DFT results

With optB88-vdW//rev-vdW-DF2, we obtain for the reaction N2H4* → 2 NH2* on Mo(110) precovered with 6.2 I per nm² (1.12 nm² cell) (remark: not checked against measurements) a reaction energy (each species adsorbed separately) of -2.50 eV.

Calculations on the recoil ejection of Hf from the surface of initially bare monoclinic HfO2(-111), then modified (O replaced by 2 Cl: 0.8 per nm²) (kick along the outward normal to the Hf atom, which has 5 Hf-O and 2 Hf-Cl bonds to the surface and lies 1.77 Å below the highest atom, 1.31 nm² cell at 0 K) with HSE06 on r2SCAN geometries (remark: not checked against measurements) yield a frozen-atom removal energy (to take neutral Hf far away with every atom frozen) of 24.84 eV.

With RPBE on rescaled r2SCAN geometries, we obtain for He trapped at a vacancy of Ta in TaC (space group Fm-3m) (remark: not checked against measurements) a log10 of the vacancies per host atom needed to trap half of the He (100 °C) of -66.7, a log10 of the vacancies per host atom needed to trap half of the He (400 °C) of -37.1 and a log10 of the vacancies per host atom needed to trap half of the He (800 °C) of -23.4.

With r2SCAN+rVV10, we obtain for the reaction O-InMe2* + glycol → O-InMe(OCH2CH2OH)* + CH4 (co-reactant's ligand exchange; following O-H* + InMe3 → O-InMe2* + CH4; the grafted In is bonded to one O and one OH of the surface) on α-cristobalite SiO2(101) with 4.9 single silanols per nm² (1.63 nm² cell) a length of the new In-O bond in the product of 2.07 Å and a length of the new H-O bond in the product of 1.02 Å.

With DFT-r2SCAN, we obtain for the recoil ejection of Mg from the surface of initially bare MgO(100), then modified (O replaced by 2 F: 2.8 per nm²) (kick along the outward normal to the Mg atom, which has 4 Mg-F bonds to the surface and is outermost, 1.41 nm² cell at 0 K) (remark: not checked against measurements) a frozen-atom removal energy (to take neutral Mg far away with every atom frozen) of 14.06 eV.

Calculations on interstitial O near the interface of amorphous Al2O3 on amorphous InGa3Zn2O8 (1.9 Å into the amorphous InGa3Zn2O8 from interface 1, bonded to 2 Ga + 1 Zn at charge +1, bonded to 1 Ga + 1 In + 1 Zn at charge -2) with DFT-HSE06 (remark: one site in one model; includes a wider rearrangement of the stack; the defect moves or rebonds away from this site; not converged with the cell's size; this method missed its lab check) yield a transition level above valence band of amorphous InGa3Zn2O8 (0/-2) of 1.79 eV, a transition level below conduction band of amorphous InGa3Zn2O8 (0/-2) of 1.07 eV, a transition level above valence band of amorphous Al2O3 (0/-2) of 1.54 eV and a transition level below conduction band of amorphous Al2O3 (0/-2) of 3.90 eV.

With DFT-PBEsol, we obtain for the band of the C-C stretch of CH3 bonded to C (mixed with the O-C stretch of CH bonded to two C and O; the lower in wavenumber of 2 such; one mode per cell) at the reacting site after the step O-AlMe(OiPr)* + H2O → O-Al(OH)(OiPr)* + CH4 (earlier: AlMe2(OiPr) monomer binds at O-H and loses Me as CH4) on a-InGaZnO4 (6.9 OH/nm²) (in-plane cell area of 1.2 nm²) (remark: not checked against measurements; one small patch, and a learned potential made the glass; the product may have lower forms; rough, from few k-points) an infrared intensity (per cell, summed over both in-plane directions) of 34 km/mol.

Calculations on the Li_i-Be_Ga complex in β-Ga2O3 (space group C2/m) (charge +1, spin 1/2, on the Ga site with 4 O at a mean 1.84 Å, about Cs symmetry, nucleus: Ga with 4 O at 1.82 to 1.89 Å, 4.25 Å from the atom with the most spin, mean of 2 alike) with DD-PBE0 on HSE06 geometries yield a quadrupole coupling eQVzz/h of ⁶⁹Ga of 20.8 MHz and a net spin on the atom (in its Voronoi cell) of 0.001 electrons.

With DFT-r2SCAN, we obtain for Pt2Si (space group I4/mmm) (in shear on (010) along [100], other stresses relaxed) a volume change (at 1.4% shear strain) of 0.0 %, a volume change (at 2.4% shear strain) of 0.0 %, a volume change (at 3% shear strain) of 0.1 %, a volume change (at 3.5% shear strain) of 0.1 % and a volume change (at 3.9% shear strain) of 0.1 %.

Calculations on C on As's site next to Te on As's site in CuAu-I ordered InGaAs2 (space group P-4m2) (In and Ga in alternate (001) planes (the real alloy is mostly random), charge 0) with DFT-r2SCAN yield a Bader charge of In (mean over 2 atoms 5.2 Å from the defect's centre) of 0.71 e, a Bader charge of As (mean over 2 atoms 5.2 Å from the defect's centre) of -0.70 e, a Bader charge of As (mean over 2 atoms 5.4 Å from the defect's centre) of -0.69 e, a Bader charge of As (one atom 6.0 Å from the defect's centre) of -0.70 e and a Bader charge of In (one atom 6.7 Å from the defect's centre) of 0.70 e.

With rev-vdW-DF2, we obtain for CH2CHCH on η2-CuAl(001), Al/Cu termination, axes chosen so that b < c < a a net Bader charge on the adsorbate of -1.45 e, a work function change on adsorption (one adsorbate per 1.23 nm²) of -0.06 eV and a highest harmonic wavenumber of the adsorbate of 3033 cm-1.

Calculations on an H atom (neighbours Zn at 1.58 Å (which has 3 O), Zn at 1.78 Å (4 O); nearest O at 2.64 and 2.94 Å) at an O vacancy holding one H (charge +1; as H on metal; the missing O was bonded to 1 Ga and 2 Zn; nearest metals Zn at 1.6 Å, Zn at 1.9 Å, Ga at 2.8 Å, Ga at 3.2 Å and Ga at 3.4 Å) in amorphous Ga-Zn oxide (Ga:Zn = 1:1) with HSE06 on r2SCAN geometries (remark: such values missed their lab check, which had only other elements; a learned potential made the glass; includes a lasting rearrangement of the glass) yield a quadrupole coupling C_Q of ²H of 0.061 MHz and a field-gradient asymmetry η of 0.55.

With TASK, we obtain for near-interface N_O in an a-HfO2/a-InGaZn4O7 stack (z = 5.5 Å into a-HfO2 (z = 0 at interface 2), bonding neighbors: 4 Hf) (remark: one site in one model; a metastable level in HSE06; the same calculation in HSE06 missed its lab check) a transition level above valence band of amorphous InGaZn4O7 (0/-1) of 0.73 eV.

Calculations on the v_Al-Ge_Al complex in w-AlN (charge -1, spin 1/2, about Cs symmetry, nucleus: Al with 4 N at 1.87 to 1.91 Å, 1.87 Å from the atom with the most spin) with DD-PBE0 on HSE06 geometries yield a quadrupole coupling eQVzz/h of ²⁷Al of 5.17 MHz and a net spin on the atom (in its Voronoi cell) of 0.000 electrons.

Calculations on a freestanding 0.71 nm (110) film of ZrAl3 (space group I4/mmm) (5-atomic-layer D023 slab, both terminations Al, 300 K, in-plane current along [1-10]) with PBEsol on rescaled r2SCAN geometries (remark: not checked against measurements) yield a ballistic conductance per width (Fermi level shifted by -0.2 eV) of 5.11 G₀/nm, a ballistic conductance per width (Fermi level shifted by -0.1 eV) of 4.91 G₀/nm, a ballistic conductance per width (Fermi level shifted by +0.1 eV) of 3.34 G₀/nm and a ballistic conductance per width (Fermi level shifted by +0.2 eV) of 2.44 G₀/nm.

Calculations on a surface O atom (bonded to 2 Al, and to Cu of the adsorbate; accepting an H bond from O; 0.1 Å below the adsorbate-free surface's top heavy atom) beside the adsorbed product of the step O-H* + [Cu(iPr-amd)]2 → O-Cu2(iPr-amd)* + HiPr-amd (iPr-amd = N,N'-diisopropylacetamidinato) on hydroxylated α-Al2O3 (0001) facet with bridge-bonded OH at a surface concentration of 15.3/nm² (0.73 nm⁻² coverage) with HSE06 ΔSCF on r2SCAN+rVV10 geometries (remark: its lab check passed, but had no case like this; the product may have lower forms) yield a core-level O 1s binding energy (from the vacuum level of the adsorbate-free surface, calibrated to one measured line) of 533.30 eV and a core-level O 1s binding-energy shift (relative to the substrate's own line) of -0.85 eV.